Simulation summary

(110) face of silicon capped with hydrogen atoms, reaction H(g) + H* → H2(g) (abstraction by a radical) at a surface Si atom, 1.25 nm² simulation cell by r2SCAN+rVV10 (remark: not checked against measurements) -> energy of the separated products relative to the separated reactants -1.18 eV, energy of reaction from isolated reactants to adsorbed products, before any product desorbs -1.21 eV, ΔE_des of the gaseous product 0.03 eV
Si2H6* → 2 SiH3* on F-precovered Mo(110) (10.7 F/nm²), periodic surface cell of 1.12 square nanometres by rev-vdW-DF2 (remark: this method missed its lab check on clean surfaces' barriers; the layer has a lower arrangement that the search missed; any barrier to entering the layer is left out; only an estimate, as no saddle converged; further bonds break past the saddle) -> transition-state energy referenced to the vapor-phase reactant -0.37 eV